At the DFT (r2SCAN) level, Cd1 Mg3 S2 Te3 Zn1 (space group Cm) (-2.4% biaxial strain parallel to (001)) shows a longest Te–X distance (X = first-shell neighbor) of 2.832 Å and a perpendicular strain ε⊥ along the (001) normal of 2.746 %.